Calculations on In3GaO6 (R3) (+2.4% biaxial strain in the (11-20) plane, other dimensions held) with PBEsol yield a mean in-plane stress σ$_∥$ (positive = tensile) of 8.096 GPa. Calculations on ordered W$_{0.25}$Mo$_{0.75}$ (P2/m) (biaxially strained by +0.75% in the (001) plane) with SevenNet-l3i5 (machine-learned potential) yield an atomic volume of 16.1 Å³/atom.